Calculated properties

tungsten selenide (WSe2), 2D sheet, +2% in-plane biaxial strain | GGA-PBE | lowest zone-center optical phonon frequency (negative if imaginary): 165.1 cm^-1
GaAl3P2Sb2 (space group P-4m2) | SevenNet-l3i5 (machine-learned potential) | lowest zone-center optical phonon frequency (negative if imaginary): 62.12 cm^-1